First-principles data

Q: What does binary-encounter-Bethe (BEB) theory on Hartree-Fock orbitals with an ωB97M-V threshold give for gaseous Ta(NtBu)(OH)2 (name: (tert-butylimido)dihydroxotantalum) (remark: not checked against measurements; Hartree-Fock's electronic state may differ from DFT's)?
A: The Maxwellian-averaged ionization rate coefficient at an electron temperature of 2 eV is 6.8e-16 m³/s, the Maxwellian-averaged ionization rate coefficient at an electron temperature of 3 eV is 4.5e-15 m³/s, the Maxwellian-averaged ionization rate coefficient at an electron temperature of 5 eV is 2.7e-14 m³/s and the Maxwellian-averaged ionization rate coefficient at an electron temperature of 10 eV is 1.4e-13 m³/s.

Q: What does rev-vdW-DF2 give for Zr_Ru in RuAl(100) (Al-terminated, site depth 1.3 Å) (remark: this method missed its lab check on pure metals)?
A: The substitutional formation energy E_form (Zr supplied by solid zirconium, Ru removed to solid ruthenium) is 1.18 eV and the E_segr from a like site at 4.3 Å depth to this site (negative if exothermic) is 0.98 eV.

Q: What does HSE06+D3(BJ)//r²SCAN+rVV10 give for a cluster of 6 Ta atoms on adsorbate-free Si(100) in the p(2×2) buckled-dimer reconstruction (lowest-energy geometry found, no chemical reaction with the support) (remark: the same calculation in r2SCAN+rVV10 missed its lab check; an atom lies within the surface; a larger cell may hold a lower, longer shape; rests on an intact structure that is metastable against reacting with the surface; the program warned about an electronic state; the flat form isn't level)?
A: The mean adsorption energy per atom relative to free atoms (positive = exothermic) is 7.23 eV and the binding energy relative to separate adsorbed clusters of 4 and 2 atoms (positive if bound) is 1.53 eV.

Task: estimate the DFT-LDA result for the polar o-phase of HfO₂ (Pca2₁) (epitaxially strained to the (011) plane of the polar phase at 0% biaxial strain, in its own lowest-energy orientation) (remark: not checked against measurements).
Answer: shortest lattice parameter of the pseudocubic cell 4.977 Å, intermediate pseudocubic lattice parameter 4.997 Å and long-axis lattice parameter of the pseudocubic cell 5.182 Å

Q: What does r²SCAN on rescaled PBEsol geometries give for a free-standing 0.39 nm thick (100) film of Pt (Fm-3m) (2 atomic layers, 300 K, current along [001]) (remark: not checked against measurements)?
A: The Sharvin conductance per width G_Sh/W at a Fermi-level offset of -0.2 eV is 5.83 G₀/nm, the Sharvin conductance per width G_Sh/W at a Fermi-level offset of -0.1 eV is 6.61 G₀/nm, the Sharvin conductance per width G_Sh/W at a Fermi-level offset of +0.1 eV is 8.94 G₀/nm and the Sharvin conductance per width G_Sh/W at a Fermi-level offset of +0.2 eV is 8.77 G₀/nm.

Q: What does r²SCAN+rVV10 give for the reaction N-H* + Ru(C6H6)(chd) → N-Ru(C6H6)(chd·H)* (Ru(C6H6)(chd) = (benzene)(1,3-cyclohexadiene)ruthenium) at a full inhibitor layer of acetylacetone (enol) (bound by Hacac + NH2* → C5H7O2* + NH3; 3.4 per nm²), less one molecule per cell, on amorphous Si3N4 with 4.3 NH2 and 4.3 NH per nm² (1.16 nm² cell) (remark: not checked against measurements; a spectator ligand has slipped on or left its metal; an unconfirmed saddle; its edge-sharing tetrahedra may be unusually reactive; one patch of a glass that a learned potential made; the slab has a lower form)?
A: The energy of the transition state with respect to the separated reactants is 1.94 eV, the activation barrier from the adsorbed state is 2.63 eV and the transition-state energy difference between the inhibited and uninhibited surfaces (inhibited − uninhibited, each at its best site) is 1.01 eV.

Q: What does BEEF-vdW on rescaled rev-vdW-DF2 geometries give for Al/Sc-terminated Al₃Sc(111) with one Sc atom 4.9 Å below the surface replaced by Ga (remark: the same calculation in rev-vdW-DF2 missed its lab check on pure metals)?
A: The energy change on replacing one scandium atom with gallium drawn from gaseous GaH₃ less 3/2 H₂, the removed atom going to solid scandium is 1.40 eV.

Q: What does harmonic transition-state theory on rev-vdW-DF2 give for the surface reaction TiHF₃(ads) + H(ads) → TiF₃(ads) + H₂(ads) on γ-TiAl(110), Al-terminated (remark: this method missed its lab check on barriers; the saddle is only one stage's, and another may be higher; DFT didn't follow the whole path)?
A: The common logarithm of the rate constant of the forward reaction in s⁻¹ per site, at 200 °C and unit coverages is -0.7, the common logarithm of the rate constant of the forward reaction in s⁻¹ per site, at 300 °C and unit coverages is 1.8, the common logarithm of the rate constant of the forward reaction in s⁻¹ per site, at 400 °C and unit coverages is 3.6 and the log10(k_rev/s⁻¹) at 300 °C, per site at unit coverages is 8.2.

Q: What does PBEsol (partly with r²SCAN force constants) + T-matrix and Boltzmann transport give for the Cd_{Zn} defect in ZnTe (defect charge q = 0, n_def = 1 × 10^20 cm^-3, T = 300 K, RTA solution) (remark: the same calculation in r2SCAN missed its lab check; a lower structure may have been missed; this charge state may not be the stable one)?
A: The phonon frequency at 50% thermal conductivity accumulation is 0.88 THz and the phonon MFP at 50% thermal conductivity accumulation is 530 nm.

Q: What does HSE06 on r²SCAN geometries give for a Ga atom (bonded to 4 O; 3.41 Å from the defect) at an O vacancy holding one H (charge +1; as H on metal; the missing O was bonded to 2 Ga and 1 Zn; nearest metals Ga at 1.8 Å, Zn at 2.0 Å, Ga at 2.5 Å, Zn at 3.1 Å and Ga at 3.3 Å) in amorphous GaZnO_x (Ga/Zn = 2/1) (remark: such values missed their lab check; a learned potential made the glass)?
A: The NQCC C_Q for Ga-71 is 22.9 MHz.

Task: estimate the r²SCAN on r²SCAN+rVV10 geometries result for the reaction Al-O + H2O → Al-OH + H-O of one molecule with one Al-O bond in amorphous phase of HfAl₂O₅ (attack at Al with 4 O nearest neighbors, breaking a typical 1.75 Å bond to O, which has 1 Al and 2 Hf neighbors and bond angles of 96° and 126° with that bond) (remark: barely checked against measurements; a learned potential made the glass; other bonds change too; probably about 0.2 eV too low, to judge by coupled cluster on molecules; the search is unsure in glasses with a metal; the attacked bond doesn't fully break; includes a lasting rearrangement of the glass).
Answer: saddle-point energy (isolated molecule + pristine glass taken as zero) 1.64 eV

Q: What does optB88-vdW//rev-vdW-DF2 give for the reaction Ti(CH3CH(CH3)O)3* → Ti(CH3CH(CH3)O)2* + CH3CH(CH3)O* on Si-terminated C49-TiSi2(021) (axes a < c < b) (remark: the same calculation in rev-vdW-DF2 missed its lab check)?
A: The forward barrier E_a,fwd, referenced to the adsorbed reactant is 0.43 eV.